With r2SCAN+D3(BJ), we obtain for In$_{3}$Al$_{2}$P$_{4}$As (100) (C2) (18.2-Å-thick slab) a calculated electronic band gap of 0.80 eV.

With GW (G0W0 from PBE), we obtain for ordered GeSe$_{0.5}$Te$_{0.5}$ (010) (Cm) (6.1-Å-thick slab) a calculated electronic band gap of 1.62 eV.

Calculations on MgHg$_{3}$SeTe$_{3}$ (11-20) (R3m) (9.1-Å-thick slab) with r2SCAN+D4 yield a calculated electronic band gap of 1.26 eV.

Calculations on SrAuZn$_{3}$ (100) (I4mm) (6.4-Å-thick slab) with r2SCAN+SOC yield a calculated electronic band gap of 0.00 eV.

Calculations on Sr$_{2}$Ca$_{2}$Mg$_{2}$P$_{2}$BiSb (Cm) with HSE06 yield a calculated electronic band gap of 1.31 eV.

With HSE06, we obtain for Sn$_{2}$Ge$_{3}$SeTe$_{4}$ (11-20) (R3m) (6.5-Å-thick slab) (remark: doubtful: the cell's symmetry or starting geometry may have kept it from a lower structure) a calculated electronic band gap of 0.94 eV.

With PBEsol, we obtain for a film, in (111) orientation, of Cu$_{3}$Sn (around 9 Å in thickness) a calculated electronic band gap of 0.00 eV.

Calculations on Fe3PdPt3Ni2 (Cm) with PBEsol+DMFT yield a calculated electronic band gap of 0.00 eV.

Calculations on a film, in (100) orientation, of NbW$_{8}$ (around 10 Å in thickness) with HSE06 yield a calculated electronic band gap of 0.00 eV.

With HISS, we obtain for Rb$_{2}$PdH$_{4}$ (100) (P4$_{2}$/mnm) (5.8-Å-thick slab) a calculated electronic band gap of 4.58 eV.

With HSE06, we obtain for the (100) surface of Hf5N4 (I4/m) (7.1 Å film) a calculated electronic band gap of 0.00 eV.

With HSE06, we obtain for Cd$_{2}$ZnWO$_{6}$ (010) (P2$_{1}$/c) (5.5-Å-thick slab) a calculated electronic band gap of 3.70 eV.

With HSE06, we obtain for CrAl$_{2}$ (I4$_{1}$/amd) a calculated electronic band gap of 0.00 eV.

With HSE06, we obtain for the (110) surface of SrY4In5 (P4/mmm) (5.3 Å film) a calculated electronic band gap of 0.00 eV.

With SCAN, we obtain for CsRb$_{2}$Mg$_{12}$As$_{9}$ (Cmmm) a calculated electronic band gap of 1.50 eV.

With LDA, we obtain for ordered ZnSe$_{0.2}$Te$_{0.8}$ (I-4m2) a calculated electronic band gap of 0.98 eV.